Al4P2AsSb in Pmm2, no. 25, at 1 GPa; DFT (r2SCAN); volume: 22.8 Å³/atom
Ca2Au2CoNiP4 in C222, no. 21; DFT (PBEsol) (remark: doubtful: the cell isn't fully relaxed); volume: 15.9 Å³/atom
Mg2Cd3SSe4 in R3m, no. 160, +0.75% biaxial strain in the (0001) plane; DFT (PBEsol); volume: 26.8 Å³/atom
Ba2AuO2I in R-3m, no. 166; PET-OMAD-S (machine-learned potential); volume: 28.0 Å³/atom
TiAgB in Cmcm, no. 63, +2.4% biaxial strain in the (100) plane; DFT (PBEsol); volume: 12.6 Å³/atom
Ga3Sb3Te4Se2 in P-1, no. 2; DFT (PBEsol); volume: 26.8 Å³/atom
ScHfAg4 in P4/mmm; SOGGA; volume: 17.8 Å³/atom
ZnGa2ZrN4 in I-4, no. 82; PBEsol0; volume: 12.2 Å³/atom
Ba3SrTa2Se9 in P-3m1, no. 164; r2SCAN+D3(BJ)-ATM; volume: 30.8 Å³/atom
KBrF6 in R-3m, no. 166; PET-MAD-S 1.6 (machine-learned potential); volume: 14.9 Å³/atom
CoPtSi4 in P4/mmm; DFT (PBEsol); volume: 14.1 Å³/atom
AuAgBr6 in P312, no. 149; r2SCAN+SOC; volume: 27.9 Å³/atom
defect stannite ZnGa2Se4 in I-42m, no. 121; PET-OMat-S+D3(BJ) (machine-learned potential); volume: 23.6 Å³/atom
Ba2CoIn in R3m, no. 160; BEEF-vdW; volume: 40.4 Å³/atom
Ta3Au2 in I4/mmm, no. 139; WC; volume: 17.3 Å³/atom
LiZn2GaAl in I-4m2, no. 119; DFT (PBEsol); volume: 17.1 Å³/atom